At the DFT (r2SCAN) level, Rb2SrZn2SeS3 (Cm) shows an average electron effective mass of 0.29 m_0.
At the DFT (r2SCAN) level, a neutral Mg-on-Zn antisite defect in Mg3Pt4Zn (I4/mmm, tetragonal) (32-atom supercell) shows an avg. 1NN radial relaxation around the defect (+ outward, − inward) of 0.025 Å and a largest host-atom relaxation distance of 0.029 Å.